First-principles data

r2SCAN meta-GGA run on CaCuP2O7 in P-1 finished: effective mass of holes in a direction inclined at 16° to [110] = 20 m_0, effective mass of holes at 19° to the c-axis = 26 m_0, effective mass of holes in a direction inclined at 19° to [11̄0] = 43 m_0
r2SCAN meta-GGA run on Ni₂FeCa₄C₅ in C2/m finished: hole effective mass along the b axis = 0.59 m_0, effective mass of holes in a direction inclined at 7° to [101̄] = 2.5 m_0, m_h* along [101] = 10 m_0